Computed values

crystal	space group	case	method	phonon frequency below which 50% of the heat is carried [cm-1]	phonon frequency below which 90% of the heat is carried [cm-1]
PbPdF4	I4/mcm	at 300 K	r2SCAN meta-GGA	40	204